Computed values

clean AlAs(110), reaction PH3(g) → PH2* + H* (dissociative adsorption; PH2 goes to the Al atom and H to the As atom) at two bonded surface atoms (bare Al and bare As), 1.36 nm² cell; transition-state theory on RPBE//r2SCAN+rVV10 (remark: r2SCAN+rVV10 missed its lab check on barriers); log10 of the rate in s⁻¹ per unoccupied site for gas-phase reactant at 1 Torr crossing the barrier at 400 °C: -4.2; log10 of the rate in s⁻¹ per unoccupied site for gas-phase reactant at 1 Torr crossing the barrier at 550 °C: -3.0; log10 of the rate in s⁻¹ per unoccupied site for gas-phase reactant at 1 Torr crossing the barrier at 700 °C: -2.0; lg(k/s⁻¹), adsorbed state → TS, at 400 °C: 3.3; lg(k/s⁻¹), adsorbed state → TS, at 550 °C: 5.0; lg(k/s⁻¹), adsorbed state → TS, at 700 °C: 6.1